Simulation summary

compound & symmetry & theory & electric field gradient V$_{zz}$ at Zr [×10²¹ V/m²] & electric field gradient asymmetry η at the zirconium nucleus & absolute value of eQV_zz/h at the zirconium nucleus [MHz] & highest Zr NQR frequency [MHz] & electric field gradient V$_{zz}$ at Ti [×10²¹ V/m²] & electric field gradient asymmetry η at the titanium nucleus \\
\hline
ZrTi2PtN & P4/mmm & r²SCAN & -9.44 & 0.00 & 40.2 & 12.1 & -8.91 & 0.01 \\